1. Si(110), with one H on each top Si atom, etch step (*Si)(*SiH)Si(OH)2 + H2O(g) + H2O(g) → (*Si)Si(OH)3 + *SiH2 + H2O(g) (H2O breaking the Si-Si chain bond, with a second H2O as the proton's relay; once the site has reacted with 1 H2O), 1.25 nm² cell: HSE06-D3(BJ)//r2SCAN+rVV10 (remark: not checked against measurements) E_coads (both molecules before reaction, negative when bound) -0.96 eV, E_rxn (non-interacting products minus non-interacting reactants) -0.19 eV, reaction energy from separated reactants to adsorbed products -0.34 eV, desorption energy of the gas-phase product 0.15 eV